First-principles data

Within mBEEF, rubidium hexachloroplumbate(IV) [No. 164] is found to have an electron effective mass m* of 0.70 m_e.
RhInLi₂O₄ [No. 10] was studied in DFT-PBEsol, where its electron effective mass m* equals 0.94 m_e.
Within r2SCAN+D4+SOC, Cu3PSSe3 [Cm] is found to have an electron effective mass m* of 0.37 m_e.
Within DFT (LDA), caesium nitrate [No. 155] is found to have an electron effective mass m* of 1.45 m_e.
Within r2SCAN-L, Ba₂TlRbBr₆ [No. 146] is found to have an electron effective mass m* of 1.23 m_e.
LiNa₂SbSe₄ [No. 82] was studied in AM05, where its electron effective mass m* equals 0.84 m_e.
Within r2SCAN+rVV10, PbMg₆O₈ [No. 225] is found to have an electron effective mass m* of 0.37 m_e.
Within DFT-PBEsol, ZrZnAg₂Te₄ [No. 82] is found to have an electron effective mass m* of 0.48 m_e.